Simulation summary

Bi2In2Te5 (P-3m1) / r2SCAN+rVV10 / sliding barrier ΔE_slide 2.98 meV Å⁻² / sliding energy barrier (higher value if there are two interlayer gaps) 2.98 meV Å⁻²